DFT results

AlHF adsorbed on Al-terminated D023-ZrAl3(110) by rev-vdW-DF2 → shortest bond from adsorbate Al to surface Zr 2.79 Å, shortest bond from adsorbate Al to surface Al 2.84 Å, shortest bond from adsorbate F to surface Al 1.88 Å, Al-F bond length within the adsorbate 1.87 Å, Al-H bond length within the adsorbate 1.60 Å